Calculated properties

| crystal | system | method | remark | log10 of the uptake rate on Si3N4 over that on SiO2 (250 °C) |
|---|---|---|---|---|
| amorphous Si₃N₄ with 4.3 NH₂ and 4.3 NH per 100 Å² versus amorphous SiO₂ with 4.1 OH per 100 Å² | initial uptake of MoCl5 after the inhibitor acetic acid (100 Pa; a layer with a one-molecule gap in each cell wherever it stays), precursor pressure of 10 Pa | transition-state theory on r2SCAN+rVV10 (no better than guessing on published processes) | this method missed its lab check on sticking probabilities; first steps on ideal surfaces, not a film's selectivity; one patch of a glass that a learned potential made; the slab has a lower form; this approach missed its lab check on selectivity; uptake on Si3N4 is rough | 6.4 |